First-principles data

The reaction Ru(tmm)(CO)3 → Ru(tmm)(CO)2* + CO (Ru(tmm)(CO)3 = tricarbonyl(trimethylenemethane)ruthenium) at a full inhibitor layer of 2,2,6,6-tetramethyl-3,5-heptanedione (enol) (bound by Hthd + OH* → C11H19O2* + H2O; 1.4 per nm²), less one molecule per cell, on amorphous SiO₂ surface bearing 4.1 OH groups per nm² (A = 1.45 nm², P = 10 Pa) was studied in transition-state theory on HSE06-D3(BJ)//r2SCAN+rVV10 (remark: not checked against measurements; from a constrained structure, not a true saddle; one patch of a glass that a learned potential made; the constraint may raise the top; the slab has a lower form; with estimated vibrations), where its log10 of the site-normalized net reaction rate in s⁻¹ at 150 °C, with competing channels neglected equals -20.0, its log10 of the site-normalized net reaction rate in s⁻¹ at 250 °C, with competing channels neglected equals -16.5 and its log10 of the site-normalized net reaction rate in s⁻¹ at 350 °C, with competing channels neglected equals -14.1.